First-principles data

transition-state theory on optB88-vdW//r²SCAN+rVV10 predicts that the reaction MoCl5 → MoCl4* + Cl* at a full inhibitor layer of 1-hexyne (bound by BuCCH → C6H9* + ½ H2; 5.4 per nm²) on bare W(110) surface (at a gas pressure of 10 Pa, in a 1.48 nm² simulation cell) (remark: not checked against measurements; an unconfirmed saddle; the top may be a constrained point on the way into the layer; with estimated vibrations) has a log10 of the rate constant of the reverse reaction in s⁻¹ at 400 °C of 7.8.